Simulation summary

Rb2SiCl6 [Fm-3m] / N12 / formation energy per atom -1.51 eV atom⁻¹